First-principles data

chalcopyrite AlGaN2 was studied in r2SCAN meta-GGA, where its lattice constant a equals 4.434 Å, its lattice constant c equals 8.877 Å, its density equals 4.747 g/cm³, its mean distance to the nearest neighbour equals 1.904 Å, its shortest distance from Al to its first shell of neighbours equals 1.887 Å and its longest distance from Al to its first shell of neighbours equals 1.887 Å.
Within r2SCAN meta-GGA, Ba2MgS3 (Immm) (remark: without LO-TO splitting) is found to have a highest zone-center phonon of 259 cm⁻¹.